Simulation summary

According to harmonic transition-state theory on r2SCAN+rVV10//rev-vdW-DF2, the H-transfer step from adsorbed AlHF2 to the Mo(110) surface, AlHF2* → AlF2* + H* (remark: the same calculation in rev-vdW-DF2 missed its lab check on barriers; a bond is so stretched that an adsorbate may be little more than its pieces) has a log10 of the forward rate coefficient in s⁻¹ at 200 °C of 13.0, a log10 of the forward rate coefficient in s⁻¹ at 300 °C of 13.0 and a log10 of the forward rate coefficient in s⁻¹ at 400 °C of 13.0.

According to r2SCAN, Ge:Te (Fd-3m, [Te] = 6.8×10²⁰ cm⁻³, 1.56% of Ge sites) (periodic array of neutral dopants, at the undoped r2SCAN lattice) (remark: not checked against measurements; rough, as the carriers share unlike valleys) has a calculated Eg(strained) − Eg(unstrained) for the dopant-induced lattice strain alone of -0.054 eV.

According to DD-r2SCAN + one-dimensional multiphonon theory with HSE06 coupling, a Co_Ga center in monoclinic indium gallium zinc oxide (InGaZnO4) [P2/m] (with its cations ordered, net spin 4 μB at charge 0 and 3 μB at charge -1) (remark: other routes probably dominate; such values missed their lab check badly, and real capture can be far faster) has an electron-capture cross section of the 0 charge state at 300 K, direct multiphonon process of 1.1e-18 cm² and a direct non-radiative multiphonon capture cross-section for holes at 300 K, defect initially in charge state -1 of 6.8e-20 cm².

According to harmonic transition-state theory on rev-vdW-DF2, the reaction 2 NH* → NH2* + N* on Hf/N-terminated HfN(100) (remark: this method missed its lab check on barriers; the program warned about an electronic state) has a log10 kb (s⁻¹ per site, unit coverages) at 300 °C of 10.6.

At the ωB97M-V//ωB97X-D3(BJ) level, gaseous H2NS (name: aminosulfanyl radical) (remark: not checked against measurements) shows an IP_ad of 8.66 eV.

At the HISS level, a V_O center in cubic yttrium sesquioxide [Ia-3] (net spin 0 μB at charge +2 and 1 μB at charge +1) (remark: such values missed their lab check) shows a photoluminescence linewidth at 0 K for recombination of a conduction-band electron with the defect in charge state +2 of 0.51 eV.

According to B3LYP-D4/C-PCM with no outer waters, the [Cr(H2PO4)(H2O)5]²⁺ complex in water (octahedral, quartet, ligand bound by 1 phosphoryl O, protonated at phosphoryl O ×2; ligand, in any protonation state: phosphate) has a distance from the most positive H to its bonded O atom of 0.974 angstrom, a zero point energy EZP of 439.2 kJ/mol and a coordination number of chromium of 6.

At the detailed balance with unit sticking on r2SCAN+rVV10//rev-vdW-DF2 level, CH3CHCHN(CH3)CH3 on the mixed nickel/silicon-terminated NiSi (111) surface (remark: the same calculation in rev-vdW-DF2 missed its lab check on binding energies) shows a lg(k_des/s⁻¹) at T = 200 °C of -4.5, a lg(k_des/s⁻¹) at T = 300 °C of -0.2 and a lg(k_des/s⁻¹) at T = 400 °C of 2.7.

According to CCSD(T)//ωB97X-D3(BJ), the gas-phase abstraction HfI4 + CH3 → HfI3 + CH3I (remark: the same calculation in ωB97M-V missed its lab check on transition metals' reaction enthalpies; strong spin-orbit coupling is left out) has a ΔrH(298 K) of 121.9 kJ/mol.

According to ωB97M-V/SMD//B3LYP-D4 with no outer waters, the complexation reaction [Ge(H3SiO4)(OH)3] + H4SiO4 ⇌ [Ge(H3SiO4)2(OH)2] + H2O in aqueous medium (ligand, in any protonation state: silicate) (remark: not checked against measurements, and ωB97M-V/SMD's mean absolute error on binding constants is 8.1 log units) has a log K at 25 °C of -0.2 and a standard Gibbs free energy change for the reaction at 25 °C of 1.2 kJ/mol.

According to B3LYP-D4/C-PCM, the second intermediate in the aqueous cleavage of the Si-Ge bond of SiH2(OH)-GeH3 (a cluster model of SiGe) by water (3 further explicit waters, in pure water, associative path; at this point: with the bond broken and a new group on the center) has a length of the Si–Ge bond to the leaving group of 4.488 angstrom.

At the B3LYP-D4/C-PCM level, the wet chemical oxidation of the Ge-Si bond in SiGe (cluster model Ge(SiH3)(OH)2-SiH3) by aqueous H2O2 (1 further explicit water, etchant at 1 mol/L, multistep oxidation) (remark: this method missed its lab check; ωB97M-V's barriers for Ge and SiGe are far above those from measured etch rates) shows a free energy rise between the two structures that determine the ωB97M-V barrier (25 °C) of 96.4 kJ/mol.

According to r2SCAN+rVV10, the reaction Mo(cht)(CO)3 → Mo(cht)(CO)2* + CO* (Mo(cht)(CO)3 = tricarbonyl(cycloheptatriene)molybdenum) on pristine W(110) (1.13 nm² cell) has a Bader charge of the reacting Mo atom at the transition state of 1.05 e and a Bader charge of the reacting C atom at the transition state of 0.13 e.

At the rev-vdW-DF2 with HSE06 band edges level, a Na_Si center in α-trisilicon tetranitride (on the 6c site with 4 N neighbours at a mean 1.74 Å, with the pure elements as reservoirs) (remark: not converged with the cell's size; not checked against measurements) shows a formation energy for EF in the middle of the band gap of 5.76 eV and a favored charge state for the Fermi level at the gap center of -1 e.

According to ωB97M-V/SMD//B3LYP-D4, the aqueous cleavage of the Si-O bond of Si(OSiH3)(OH)F-OSiH3 (a cluster model of SiO2) by water (helped by H3PO4) (3 further explicit waters, etchant at 1 mol/L, associative path) (remark: this method missed its lab check; in ωB97M-V/SMD it lies below a neighboring minimum, so is no barrier from that side) has a Gibbs free energy of TS3 (H transfer) relative to the separated reactants at 25 °C of 55.8 kJ/mol and a relative Gibbs energy of TS4 (Si-O bond breaking, 25 °C, separated reactants set to zero) of 54.6 kJ/mol.

According to DD-r2SCAN + one-dimensional multiphonon theory with HSE06 coupling, a Sb_Al center in alpha-aluminum(III) oxide (net spin 0 μB at charge 0 and 1 μB at charge -1) (remark: such values missed their lab check badly, and real capture can be far faster) has an electron-capture cross section of the 0 charge state at 300 K, direct multiphonon process of 2.3e-15 cm².

According to r2SCAN, the O-site F dopant in amorphous InGaZnO (In/Ga/Zn = 4/2/3) (at an O site originally bonded to In at 2.09 Å, In at 2.19 Å, In at 2.24 Å, In at 2.28 Å, Fermi level at the conduction band minimum, against ½F2 and ½O2) (remark: a learned potential made the glass; not checked against measurements; one site in one model) has a ΔEf (charge +1) of -1.69 eV.

At the PBE0-D3(BJ)/SMD//B3LYP-D4 level, the aqueous cleavage of the Si-Si bond of SiH2(OH)-SiH2PH2 (a cluster model of phosphorus-doped silicon) by OH⁻ (3 further explicit waters, etchant at 1 mol/L, associative path) (remark: this method missed its lab check; in ωB97M-V/SMD it lies below a neighboring minimum, so is no barrier from that side) shows a ΔG‡ of TS2 (Si–Si scission, 25 °C) measured from the separated reactants of 18.2 kJ/mol.

At the ωB97M-V//PBE0-D3(BJ) level, the gas-phase reaction Si(OiPr)4 + NH3 → Si(NH2)(OiPr)3 + iPrOH (remark: not checked against measurements; the barrier from the reactants' complex may be much higher) shows an enthalpy of activation at 298 K (one step, relative to separated reactants) of 120.8 kJ/mol, a single-step activation free energy from separated reactants at 298 K and 1 bar of 171 kJ/mol, a single-step activation free energy from separated reactants at 500 K and 1 bar of 204 kJ/mol and a single-step activation free energy from separated reactants at 700 K and 1 bar of 236 kJ/mol.

At the LC-ωPBE-D3(BJ)/SMD//B3LYP-D4 with no outer waters level, the aqueous conversion of [CrO2(O2)(H2O)] (roughly trigonal bipyramidal, singlet, ligand bound by 2 O) to [CrO2(O2)(H2O)2] (trigonal prismatic, singlet, ligand bound by 2 O) (balanced by liquid water; ligand, in any protonation state: peroxide) (remark: not checked against measurements) shows a standard Gibbs free energy change at 25 °C of 42.4 kJ/mol.

According to r2SCAN, the [010] symmetric tilt grain boundary with (103) boundary plane in C11b WSi2 has a radius of the largest sphere that contains no nucleus of 1.75 angstrom.

At the r2SCAN level, an O atom (bonded to 2 In and 1 Ga; 3.80 Å from the defect) at an O vacancy holding two H (charge +2; as one H on metal and a hydroxyl; the missing O was bonded to 4 In; nearest metals In at 2.1 Å, In at 2.2 Å, In at 2.3 Å, In at 2.3 Å and In at 3.4 Å) in non-crystalline In–Ga–Zn oxide with [In]:[Ga]:[Zn] = 10:1:1 (remark: not checked against measurements; a learned potential made the glass; without the cell's charged background, about 0.2 eV higher per unit of positive charge; with the core hole its sign may differ) shows an O 1s binding energy shift without final-state effects, relative to the O average in the defect-free film of -0.31 eV and an initial-state chemical shift of the O 1s XPS binding energy from the same atom's defect-free value of 0.18 eV.

According to r2SCAN+rVV10, Ru(EtCp)2 adsorbed on bare anatase TiO2(101) (coverage 0.52 per nm², intact) has a surface distortion energy of 0.10 eV, an E(adsorbate in adsorbed geometry) − E(relaxed free adsorbate) of 0.09 eV, an adsorbate-surface interaction energy E_int at the adsorbed geometry of -1.13 eV and a non-local van der Waals contribution to the adsorption energy of -0.62 eV.

According to r2SCAN+rVV10, the reaction Si-C + HF → Si-F + H-C of one molecule with one Si-C bond in hydrogen-free a-SiOC containing 9 at.% carbon (Si42C10O64 cell) (at one 1.89 Å bond picked as typical, with the attacked Si bonded to 3 O and 1 C, and the leaving C to 4 Si at angles of 107°, 114° and 117° to the bond, in the product) (remark: the glass is a bond-switching model) has an interatomic distance from the attacked Si center to the leaving-group C of 3.10 angstrom, a distance from the molecule-derived F to the attacked Si site of 1.63 angstrom, an internuclear distance r from the transferred H to the F of the attacking molecule of 1.97 angstrom and a C(leaving)–H(transferred) distance of 1.07 angstrom.